Calculations on the (110) surface of RbSb2 (C2/m) (15.9 Å film) with PBEsol yield a work function φ of 3.8 eV.

With PBEsol, we obtain for a (010) film of Y2PtGa2 (about 8 Å thick (on the ordered crystal's own axes), with Al for the outermost Ga) a work function φ of 3.8 eV.

Calculations on the (001) face of plutonium monosilicide (Pnma) (8.4 Å slab) with GAM yield a work function φ of 3.6 eV.

Calculations on the (101) surface of Sc3Ir2Ni (P4/mmm) (12.0 Å film) with r2SCAN-L yield a work function φ of 3.3 eV.

With PBEsol, we obtain for the (010) face of Ag<sub>2</sub>AsS<sub>3</sub> (Imm2) (22.8 Å slab) a work function φ of 5.5 eV.

With r2SCAN, we obtain for the (110) face of Ni<sub>4</sub>CuAl<sub>3</sub> (P4/mmm) (6.1 Å slab) a work function φ of 4.9 eV.

With HSE06, we obtain for the (010) face of WVO<sub>4</sub> (Pmn2<sub>1</sub>) (9.4 Å slab) a work function φ of 6.0 eV.

Calculations on the (110) face of ordered Ba<sub>0.75</sub>Ca<sub>0.25</sub> (P4/mmm) (16.9 Å slab) with r2SCAN yield a work function φ of 2.4 eV.

Calculations on the (010) face of Zr<sub>2</sub>AlSi<sub>2</sub> (C2/c) (10.4 Å slab) with HSE06 yield a work function φ of 3.7 eV.

With LDA, we obtain for a thin (110)-oriented layer of HfAuCuIn (approx. thickness 9 Å, Ag instead of the outermost Cu) a work function φ of 4.7 eV.

Calculations on the (10-10) face of Mg<sub>3</sub>PdAl<sub>3</sub>Ge<sub>2</sub> (P-62m) (11.7 Å slab) with PBEsol yield a work function φ of 3.9 eV.

Calculations on the (100) surface of MoNi5 (Cmmm) (7.1 Å film) with vdW-DF-C09 yield a work function φ of 4.4 eV.

With PBEsol, we obtain for the (10-10) face of WCr<sub>2</sub> (P6<sub>3</sub>/mmc) (4.1 Å slab) a work function φ of 4.7 eV.

With r2SCAN, we obtain for the (110) face of Sc<sub>2</sub>RhZn (Fm-3m) (4.6 Å slab) a work function φ of 3.4 eV.

Calculations on the (110) face of Rh<sub>2</sub>NiAl (Fm-3m) (8.3 Å slab) with HSE06 yield a work function φ of 4.7 eV.

Calculations on the (100) face of Rh<sub>2</sub>Pt (I4/mmm) (4.1 Å slab) with PBEsol yield a work function φ of 4.8 eV.

With r2SCAN, we obtain for the (10-11) face of Ti<sub>2</sub>Pd<sub>2</sub>Sn (R-3m) (11.1 Å slab) a work function φ of 3.9 eV.

Calculations on the (110) face of Mg<sub>3</sub>Zn<sub>2</sub>Sn (P4/mmm) (9.4 Å slab) with r2SCAN yield a work function φ of 3.7 eV.

Calculations on the (110) surface of TaTcIrAl (F-43m) (8.7 Å film) with LDA yield a work function φ of 4.9 eV.

Calculations on the (110) face of Mg<sub>3</sub>ZrPt<sub>2</sub> (Pmc2<sub>1</sub>) (7.4 Å slab) with PBEsol yield a work function φ of 3.8 eV.

With HSE06, we obtain for the (110) face of Mg<sub>2</sub>RhAu (P4/mmm) (9.1 Å slab) a work function φ of 4.3 eV.

With v2-sregTM, we obtain for an ultrathin sheet of TaBSe (R-3m) (2-layer) (remark: doubtful) a work function φ of 4.8 eV.

Calculations on the (100) face of Sc<sub>2</sub>Mn<sub>2</sub>CSi<sub>2</sub> (I4/mmm) (7.5 Å slab) with PBEsol yield a work function φ of 4.0 eV.

With r2SCAN+D3(BJ)-ATM, we obtain for the (0001) face of Mg<sub>3</sub>YSc<sub>3</sub> (P6<sub>3</sub>/m) (10.5 Å slab) a work function φ of 3.8 eV.